## BaPd$_4$Sn$_2$ (#140)
PBE results
crystallographic density D$_x$: 8.84 g cm⁻³
ΔE vs. competing phases: -25 meV per atom
atomization energy per atom: 3.94 eV/atom
DOS(E$_F$): 0.45 per eV per atom

## Cs$_2$NaBi (#63)
PBE results
crystallographic density D$_x$: 3.97 g cm⁻³
ΔE vs. competing phases: -13 meV per atom
atomization energy per atom: 1.64 eV/atom

## rock-salt LaSb (#225)
r²SCAN results
crystallographic density D$_x$: 6.12 g cm⁻³
ΔE vs. competing phases: -291 meV per atom
atomization energy per atom: 4.77 eV/atom
DOS(E$_F$): 0.059 per eV per atom
experiment: cohesive energy 913 kJ/mol (heats of formation)

## Nd$_2$O$_3$ (#167)
r²SCAN results
crystallographic density D$_x$: 6.71 g cm⁻³
ΔE vs. competing phases: 49 meV per atom
experiment: Nd2O3 (P-3m1): density 7.31 g/cm³

## Na$_2$CrCl$_4$ (#14)
PBE results
crystallographic density D$_x$: 2.42 g cm⁻³
ΔE vs. competing phases: 42 meV per atom
atomization energy per atom: 3.18 eV/atom

## Sr3CaS4 (R-3m)
r²SCAN+rVV10 results
crystallographic density D$_x$: 3.43 g cm⁻³
ΔE vs. competing phases: 10 meV per atom
atomization energy per atom: 5.02 eV/atom

## Hg2NiWO6 (R3)
r²SCAN+U results
crystallographic density D$_x$: 8.58 g cm⁻³
ΔE vs. competing phases: 231 meV per atom

## Hf$_3$Au (#223)
PBE results
crystallographic density D$_x$: 14.84 g cm⁻³
ΔE vs. competing phases: 53 meV per atom
atomization energy per atom: 5.85 eV/atom
DOS(E$_F$): 0.90 per eV per atom

## KLiAlF$_5$ (#63)
PBE results
crystallographic density D$_x$: 2.92 g cm⁻³
ΔE vs. competing phases: 50 meV per atom
atomization energy per atom: 4.68 eV/atom

## Na5Fe2O8 (Cmm2)
r²SCAN+U results
crystallographic density D$_x$: 2.82 g cm⁻³

## NbReO$_4$ (#109)
r²SCAN results
crystallographic density D$_x$: 8.40 g cm⁻³
ΔE vs. competing phases: 85 meV per atom
atomization energy per atom: 6.44 eV/atom

## MnPdO$_4$ (#109)
r²SCAN results
crystallographic density D$_x$: 6.32 g cm⁻³
ΔE vs. competing phases: 29 meV per atom
atomization energy per atom: 4.31 eV/atom

## CoAuF$_8$ (#12)
r²SCAN+U results
crystallographic density D$_x$: 5.17 g cm⁻³
ΔE vs. competing phases: 16 meV per atom

## YMnNi (P63/mmc)
r²SCAN results
crystallographic density D$_x$: 5.95 g cm⁻³
atomization energy per atom: 4.17 eV/atom
DOS(E$_F$): 0.608 per eV per atom

## CuZr$_3$S$_6$ (#1)
r²SCAN results
crystallographic density D$_x$: 4.16 g cm⁻³
atomization energy per atom: 5.45 eV/atom
DOS(E$_F$): 0.327 per eV per atom

## KHf$_2$O$_3$F$_3$ (#174)
r²SCAN results
crystallographic density D$_x$: 8.17 g cm⁻³
ΔE vs. competing phases: 282 meV per atom
atomization energy per atom: 6.24 eV/atom

## ordered BaHf$_{0.5}$Zr$_{0.5}$O$_3$ (#225)
PBE results
crystallographic density D$_x$: 7.09 g cm⁻³
ΔE vs. competing phases: 0 meV per atom
atomization energy per atom: 6.82 eV/atom

## TiVAlN (P-3m1)
r²SCAN results
crystallographic density D$_x$: 4.73 g cm⁻³
ΔE vs. competing phases: 44 meV per atom
atomization energy per atom: 5.52 eV/atom
DOS(E$_F$): 0.41 per eV per atom

## Cs2MoCl6 (Fm-3m)
r²SCAN+U+rVV10 results
crystallographic density D$_x$: 3.60 g cm⁻³
ΔE vs. competing phases: -61 meV per atom

## B3 Be1 Os1 (R3m)
r²SCAN results
crystallographic density D$_x$: 9.08 g cm⁻³
atomization energy per atom: 6.00 eV/atom
DOS(E$_F$): 0.52 per eV per atom

## PbV2O6 (C2/c)
r²SCAN+rVV10 results
crystallographic density D$_x$: 6.10 g cm⁻³
ΔE vs. competing phases: 39 meV per atom
atomization energy per atom: 5.64 eV/atom
experiment: PbV2O6 (Pnma): density 5.88 g/cm³

## AgAuBr2Cl2 (P21/c)
rev-vdW-DF2 results
crystallographic density D$_x$: 5.73 g cm⁻³

## SrCo$_2$S$_2$ (#139)
r²SCAN results
crystallographic density D$_x$: 5.27 g cm⁻³
ΔE vs. competing phases: 257 meV per atom
atomization energy per atom: 4.35 eV/atom
DOS(E$_F$): 0.47 per eV per atom

## LiSi$_2$N$_3$ (#36)
r²SCAN results
crystallographic density D$_x$: 3.00 g cm⁻³
ΔE vs. competing phases: -108 meV per atom
atomization energy per atom: 5.54 eV/atom

## CrVO$_3$(OH) (#7)
r²SCAN+U results
crystallographic density D$_x$: 4.56 g cm⁻³
ΔE vs. competing phases: 21 meV per atom

## YCuP (#194)
r²SCAN results
crystallographic density D$_x$: 5.81 g cm⁻³
atomization energy per atom: 4.93 eV/atom
DOS(E$_F$): 0.45 per eV per atom

## MnFeF$_4$ (#12)
r²SCAN+U results
crystallographic density D$_x$: 4.13 g cm⁻³

## Ca$_5$Sn (#140)
PBE results
crystallographic density D$_x$: 2.34 g cm⁻³
atomization energy per atom: 2.32 eV/atom
DOS(E$_F$): 0.71 per eV per atom

## Pd2ZrGa (P63/mmc)
PBE results
crystallographic density D$_x$: 8.91 g cm⁻³
ΔE vs. competing phases: 14 meV per atom
atomization energy per atom: 4.81 eV/atom
DOS(E$_F$): 0.69 per eV per atom

## RbAlS2 (C2/c)
r²SCAN+rVV10 results
crystallographic density D$_x$: 2.66 g cm⁻³
ΔE vs. competing phases: 28 meV per atom
atomization energy per atom: 4.19 eV/atom

## VOF (Pca21)
r²SCAN+U results
crystallographic density D$_x$: 4.35 g cm⁻³
ΔE vs. competing phases: 27 meV per atom
experiment: VOF (rutile, P42/mnm): density 4.41 g/cm³ (X-ray density, X-ray cell)

## Li2MnCl4 (Fd-3m)
r²SCAN+rVV10 results
crystallographic density D$_x$: 2.48 g cm⁻³
ΔE vs. competing phases: 25 meV per atom
atomization energy per atom: 3.61 eV/atom